Simulation summary

AlN, substitutional chromium impurity at the aluminum site (Cr_Al), charge -1, spin 2, about C3v symmetry, nucleus: Al with 4 N at 1.83 to 1.91 Å, 3.12 Å from the atom with the most spin, mean of 6 alike | r2SCAN on HSE06 geometries (remark: the isotropic part lacks core polarization) | ²⁷Al Fermi contact coupling A_iso 4.83 MHz | ²⁷Al anisotropic hyperfine constant b (A∥ = a + 2b) 0.54 MHz